[HSE06] SbPO4 (P21/m), (010) surface, ending in O over SbPO2, from the bulk band edges: electron affinity = 3.36 eV
[r2SCAN] tetragonal SrCaZn2F8(101) surface (I-4), CaF termination above F, from the bulk band edges: electron affinity = 1.48 eV
[HSE06] triclinic NbVF6(101) surface (P-1), half a layer of F termination above F, from the bulk band edges: electron affinity = 3.81 eV
[r2SCAN] monoclinic Nb2O2F3(110) surface (C2/c), F termination above F, Nb and O, from the bulk band edges: electron affinity = 4.42 eV